Computed values

With GGA-PBEsol, we obtain for Li8SO3 (Pm-3m) an ω_max(Γ) of the simulation cell of 736.2 cm^-1.

With SOGGA, we obtain for CaSnZnCdO4 (Pm) an ω_max(Γ) of the simulation cell of 536.4 cm^-1.

Calculations on RbTlIn2ICl3 (Pm) with GGA-PBEsol yield an ω_max(Γ) of the simulation cell of 137.2 cm^-1.

Calculations on Cs2SiF6 (Fm-3m) with GGA-PBEsol yield an ω_max(Γ) of the simulation cell of 708.5 cm^-1.

With SevenNet-0+D3(BJ) (machine-learned potential), we obtain for Ba3Pb5O8 (I4mm) an ω_max(Γ) of the simulation cell of 417.4 cm^-1.

Calculations on Li3AgBi4Zr2O8Se4 (#21) with MACE-MPA-0 (machine-learned potential) yield an ω_max(Γ) of the simulation cell of 589.2 cm^-1.

With MACE-MPA-0+D3(BJ) (machine-learned potential), we obtain for Lu3Sb3TeO12 (#1) an ω_max(Γ) of the simulation cell of 672.5 cm^-1 and an alloy formation enthalpy from the R-3 parent compounds Sb6TeO12 and Lu6TeO12 of 30.85 meV/atom.

With PET-OMat-S (machine-learned potential), we obtain for BaCa3Sr2Fe2O12 (P-4) an ω_max(Γ) of the simulation cell of 602.9 cm^-1.